Simulation summary

At the LDA level, Ru5V [Cmmm] shows a density of states within about 0.2 eV of the Fermi level of 1.095 states/eV per atom.
According to MACE-MPA-0 (machine-learned potential), GaSc2P [Cmcm] has a formation energy of -1.05 eV per atom.